Calculated properties

According to r2SCAN + SOC, Pt<sub>5</sub>Se<sub>4</sub> (space group P2<sub>1</sub>/c, monoclinic) (crystal structure from r2SCAN, cell edges b, a, c in order of increasing length) has a ρ×λ figure of merit (constant mean free path, from the isotropic average of the conductivity tensor) of 29.4 ×10⁻¹⁶ Ω m². At the r2SCAN + SOC level, LaZn<sub>4</sub> (space group Cmcm, orthorhombic) (DFT-r2SCAN optimised structure, c<sub>0</sub> < a<sub>0</sub> < b<sub>0</sub>) shows a resistivity–mean free path product for transport along a, constant-λ approximation of 19.6 ×10⁻¹⁶ Ω m², a product of bulk resistivity and electron mean free path for current along b, with constant mean free path of 19.0 ×10⁻¹⁶ Ω m², a ρλ along the c axis at constant λ of 14.1 ×10⁻¹⁶ Ω m² and a ρ×λ figure of merit (constant mean free path, from the isotropic average of the conductivity tensor) of 17.2 ×10⁻¹⁶ Ω m². At the GGA-PBEsol level, Mg2Ru5B4 (space group Pbam) (r2SCAN structure, axes c < a < b) shows a resistivity–mean free path product for transport along a, constant-λ approximation of 30.7 ×10⁻¹⁶ Ω m², a product of bulk resistivity and electron mean free path for current along b, with constant mean free path of 19.1 ×10⁻¹⁶ Ω m², a ρλ along the c axis at constant λ of 11.3 ×10⁻¹⁶ Ω m² and a ρ×λ figure of merit (constant mean free path, from the isotropic average of the conductivity tensor) of 17.3 ×10⁻¹⁶ Ω m². According to RPBE, aluminum diboride (space group P6/mmm, hexagonal) (remark: not checked against measurements) has a resistivity–mean free path product for transport along a, constant-λ approximation of 10.9 ×10⁻¹⁶ Ω m², a ρλ along the c axis at constant λ of 6.71 ×10⁻¹⁶ Ω m² and a directionally averaged resistivity–mean free path product, constant-λ approximation of 9.00 ×10⁻¹⁶ Ω m². At the LAK level, AuAl (space group P2<sub>1</sub>/m, monoclinic) (remark: not checked against measurements) shows a product of resistivity and mean free path along the a axis, (ρλ)_xx, constant-λ model of 19.2 ×10⁻¹⁶ Ω m², a product of resistivity and mean free path along the b axis, (ρλ)_yy, constant-λ model of 15.2 ×10⁻¹⁶ Ω m², a zz component of resistivity times mean free path, constant-mean-free-path approximation of 9.89 ×10⁻¹⁶ Ω m², a ρλ product (constant mean free path), xz of 0.987 ×10⁻¹⁶ Ω m² and a directionally averaged resistivity–mean free path product, constant-λ approximation of 13.6 ×10⁻¹⁶ Ω m². At the GGA-PBEsol level, D024 HfPd<sub>3</sub> (cell and coordinates from the r²SCAN meta-GGA) shows a resistivity–mean free path product for transport along a, constant-λ approximation of 48.7 ×10⁻¹⁶ Ω m², a ρλ along the c axis at constant λ of 28.0 ×10⁻¹⁶ Ω m² and a ρ×λ figure of merit (constant mean free path, from the isotropic average of the conductivity tensor) of 39.0 ×10⁻¹⁶ Ω m². At the r2SCAN + SOC level, Ta2AlC MAX phase (space group P63/mmc) (remark: not checked against measurements) shows a resistivity–mean free path product for transport along a, constant-λ approximation of 10.4 ×10⁻¹⁶ Ω m², a ρλ along the c axis at constant λ of 54.0 ×10⁻¹⁶ Ω m² and a directionally averaged resistivity–mean free path product, constant-λ approximation of 14.3 ×10⁻¹⁶ Ω m². According to HSE, Pd<sub>3</sub>Ga<sub>7</sub> (space group Im-3m, cubic) (cell and coordinates from the r²SCAN meta-GGA) has a ρ₀λ figure of merit in the constant-mean-free-path approximation of 17.5 ×10⁻¹⁶ Ω m². At the r2SCAN + SOC level, LaIrAs (space group I4<sub>1</sub>md, tetragonal) (cell and coordinates from the r²SCAN meta-GGA) shows a resistivity–mean free path product for transport along a, constant-λ approximation of 20.5 ×10⁻¹⁶ Ω m², a ρλ along the c axis at constant λ of 26.2 ×10⁻¹⁶ Ω m² and a ρ×λ figure of merit (constant mean free path, from the isotropic average of the conductivity tensor) of 22.1 ×10⁻¹⁶ Ω m². At the r2SCAN + SOC level, MoNi<sub>3</sub> (space group Pmmn, orthorhombic) (r2SCAN cell and atomic positions, with b > c > a) shows a resistivity–mean free path product for transport along a, constant-λ approximation of 21.1 ×10⁻¹⁶ Ω m², a product of bulk resistivity and electron mean free path for current along b, with constant mean free path of 4.92 ×10⁻¹⁶ Ω m², a ρλ along the c axis at constant λ of 29.0 ×10⁻¹⁶ Ω m² and a ρ×λ figure of merit (constant mean free path, from the isotropic average of the conductivity tensor) of 10.5 ×10⁻¹⁶ Ω m². At the r²SCAN level, ZrNi<sub>4</sub>P<sub>2</sub> (space group P4<sub>2</sub>/mnm, tetragonal) (cell and coordinates from the r²SCAN meta-GGA) shows a resistivity–mean free path product for transport along a, constant-λ approximation of 12.7 ×10⁻¹⁶ Ω m², a ρλ along the c axis at constant λ of 10.7 ×10⁻¹⁶ Ω m² and a ρ×λ figure of merit (constant mean free path, from the isotropic average of the conductivity tensor) of 12.0 ×10⁻¹⁶ Ω m². At the r²SCAN level, LaSn (space group Cmcm, orthorhombic) (DFT-r2SCAN optimised structure, c<sub>0</sub> < a<sub>0</sub> < b<sub>0</sub>) shows a resistivity–mean free path product for transport along a, constant-λ approximation of 83.5 ×10⁻¹⁶ Ω m², a product of bulk resistivity and electron mean free path for current along b, with constant mean free path of 37.9 ×10⁻¹⁶ Ω m², a ρλ along the c axis at constant λ of 11.1 ×10⁻¹⁶ Ω m² and a ρ×λ figure of merit (constant mean free path, from the isotropic average of the conductivity tensor) of 23.4 ×10⁻¹⁶ Ω m². According to GGA-PBEsol, ZrNi<sub>2</sub>Si<sub>2</sub> (space group I4/mmm, tetragonal) (remark: not checked against measurements) has a resistivity–mean free path product for transport along a, constant-λ approximation of 11.4 ×10⁻¹⁶ Ω m², a ρλ along the c axis at constant λ of 7.20 ×10⁻¹⁶ Ω m² and a directionally averaged resistivity–mean free path product, constant-λ approximation of 9.55 ×10⁻¹⁶ Ω m². At the HSE level, beta-MgPd3 (space group Pm-3m) (remark: not checked against measurements; this method has a lower state, which isn't used) shows a ρ₀λ figure of merit in the constant-mean-free-path approximation of 9.25 ×10⁻¹⁶ Ω m². According to r2SCAN + SOC, LuNiSn (space group Pnma, orthorhombic) (crystal structure from r2SCAN, cell edges b, a, c in order of increasing length) has a resistivity–mean free path product for transport along a, constant-λ approximation of 19.9 ×10⁻¹⁶ Ω m², a product of bulk resistivity and electron mean free path for current along b, with constant mean free path of 12.1 ×10⁻¹⁶ Ω m², a ρλ along the c axis at constant λ of 24.5 ×10⁻¹⁶ Ω m² and a ρ×λ figure of merit (constant mean free path, from the isotropic average of the conductivity tensor) of 17.3 ×10⁻¹⁶ Ω m². At the r2SCAN + SOC level, NaAlGe (space group P4/nmm) (r2SCAN structure) shows a resistivity–mean free path product for transport along a, constant-λ approximation of 76.0 ×10⁻¹⁶ Ω m², a ρλ along the c axis at constant λ of 967 ×10⁻¹⁶ Ω m² and a ρ×λ figure of merit (constant mean free path, from the isotropic average of the conductivity tensor) of 110 ×10⁻¹⁶ Ω m². According to HSE, La<sub>2</sub>PI<sub>2</sub> (space group P-3m1, trigonal) (cell and coordinates from the r²SCAN meta-GGA) (remark: without dispersion, so weakly bound layers or chains may lie too far apart) has a resistivity–mean free path product for transport along a, constant-λ approximation of 25.5 ×10⁻¹⁶ Ω m², a ρλ along the c axis at constant λ of 2230 ×10⁻¹⁶ Ω m² and a ρ×λ figure of merit (constant mean free path, from the isotropic average of the conductivity tensor) of 38.0 ×10⁻¹⁶ Ω m². At the LAK level, SrPd5 (space group P6/mmm) (remark: not checked against measurements) shows a resistivity–mean free path product for transport along a, constant-λ approximation of 13.6 ×10⁻¹⁶ Ω m², a ρλ along the c axis at constant λ of 7.52 ×10⁻¹⁶ Ω m² and a directionally averaged resistivity–mean free path product, constant-λ approximation of 10.7 ×10⁻¹⁶ Ω m². At the r2SCAN + SOC level, LuOs<sub>3</sub>B<sub>2</sub> (space group P6/mmm, hexagonal) (cell and coordinates from the r²SCAN meta-GGA) shows a resistivity–mean free path product for transport along a, constant-λ approximation of 16.3 ×10⁻¹⁶ Ω m², a ρλ along the c axis at constant λ of 12.9 ×10⁻¹⁶ Ω m² and a ρ×λ figure of merit (constant mean free path, from the isotropic average of the conductivity tensor) of 15.0 ×10⁻¹⁶ Ω m². According to LAK, LiBi (space group P4/mmm, tetragonal) (cell and coordinates from the r²SCAN meta-GGA) has a resistivity–mean free path product for transport along a, constant-λ approximation of 8.42 ×10⁻¹⁶ Ω m², a ρλ along the c axis at constant λ of 16.4 ×10⁻¹⁶ Ω m² and a ρ×λ figure of merit (constant mean free path, from the isotropic average of the conductivity tensor) of 10.0 ×10⁻¹⁶ Ω m². At the LAK level, Mg2Ir5GaB2 (space group P4/mbm) (r2SCAN structure) shows a resistivity–mean free path product for transport along a, constant-λ approximation of 21.9 ×10⁻¹⁶ Ω m², a ρλ along the c axis at constant λ of 11.8 ×10⁻¹⁶ Ω m² and a ρ×λ figure of merit (constant mean free path, from the isotropic average of the conductivity tensor) of 17.1 ×10⁻¹⁶ Ω m². At the GGA-PBEsol level, LaOs<sub>2</sub>Si<sub>2</sub> (space group I4/mmm, tetragonal) (remark: not checked against measurements) shows a resistivity–mean free path product for transport along a, constant-λ approximation of 19.6 ×10⁻¹⁶ Ω m², a ρλ along the c axis at constant λ of 9.00 ×10⁻¹⁶ Ω m² and a directionally averaged resistivity–mean free path product, constant-λ approximation of 14.1 ×10⁻¹⁶ Ω m². At the GGA-PBEsol level, filled skutterudite LaFe<sub>4</sub>P<sub>12</sub> (cell and coordinates from the r²SCAN meta-GGA) shows a ρ₀λ figure of merit in the constant-mean-free-path approximation of 36.3 ×10⁻¹⁶ Ω m². According to r²SCAN, TiP-type HfAs (cell and coordinates from the r²SCAN meta-GGA) has a resistivity–mean free path product for transport along a, constant-λ approximation of 23.5 ×10⁻¹⁶ Ω m², a ρλ along the c axis at constant λ of 40.1 ×10⁻¹⁶ Ω m² and a ρ×λ figure of merit (constant mean free path, from the isotropic average of the conductivity tensor) of 27.2 ×10⁻¹⁶ Ω m².